Computed values

[DFT-HSE06] Si10C9Br (P3m1), dopant pair: middle (remark: doubtful: it includes the strain energy of another functional's geometry): pair binding energy (negative = bound) = -0.812 eV